rev-vdW-DF2 predicts that the band of the antisymmetric N-C stretch of CH3 bonded to N (mixed with the rock of CH3 bonded to N; the lower in wavenumber of 2 such; one mode per cell) at the reacting site after the step O-HfCl3* + Me2NNH2 → O-HfCl2(NHNMe2)* + HCl (earlier: HfCl4 binds at O-H and loses Cl as HCl) on (101) surface of α-cristobalite SiO2 with 4.9 Q³ silanols/nm² (A_cell = 1.6 nm²) (remark: the product may have lower forms) has a d_avg of the bonds involved in the stretching mode of 1.475 Å.
r2SCAN+rVV10 gives the band of the Si-Si stretch of Si bonded to three C and Si (mixed with the motion of the slab's own bonds; one mode per cell) at the reacting site after the step SiMe3(NMe2) → SiMe3* + NMe2* on clean silicon (100) surface with p(2×2) dimer buckling (A_cell = 1.2 nm²) (remark: the product may have lower forms) a d_avg of the bonds involved in the stretching mode of 2.357 Å, a bond-parallel Cartesian force constant k_∥ between the two bonded atoms of 8.1 eV/Å² and a proportion of the band due to the named motion of 46 %.
DFT (PBEsol) gives the band of the Si-N stretch of NH bonded to Hf and Si (one mode per cell) at the reacting site after the step N-H* + Hf(NMe2)4 → N-Hf(NMe2)3* + HNMe2 on NH2/NH-terminated amorphous Si3N4 (4.3 NH2/nm², 4.3 NH/nm²) (A_cell = 1.2 nm²) (remark: one small patch, and a learned potential made the glass; the product may have lower forms) a d_avg of the bonds involved in the stretching mode of 1.718 Å.
rev-vdW-DF2 gives the band of the O-H stretch of weakly hydrogen-bonded OH bonded to two Hf (one mode per cell) at the reacting site before the step O-H* + O-MoO2Cl* → (O)2MoO2* + HCl (earlier: MoO2Cl2 binds at O-H and loses Cl as HCl) on hydroxylated m-HfO2(001) (7.6 μ-OH per nm²) (A_cell = 1.1 nm²) a d_avg of the bonds involved in the stretching mode of 0.975 Å.